Computed values

Q: What does RPBE//r2SCAN+rVV10 give for the reaction 1/2 Cl2(g) → Cl(surface) on Rh(100) surface carrying 10.5 adsorbed chlorine atoms per nm², with no termination before adsorption (cell area 1.15 nm²) (remark: r2SCAN+rVV10 missed its lab check; r2SCAN+rVV10's magnetism here may be an artefact)?
A: The avg. reaction energy, zero to current coverage is -1.13 eV and the mean reaction energy between 7.0 nm⁻² and this coverage is -0.31 eV.

Q: What does CCSD(T)//ωB97X-D3(BJ) give for the gas-phase dissociative ionization e⁻ + SnMe2(CF3) → SnMe2⁺ + CF3 + 2 e⁻ (remark: not checked against measurements)?
A: The thermodynamic threshold energy at 0 K is 9.48 eV.